First-principles data

According to r2SCAN+rVV10, GaAsSeS3 (P1, triclinic) has a formation enthalpy of -0.33 eV per atom.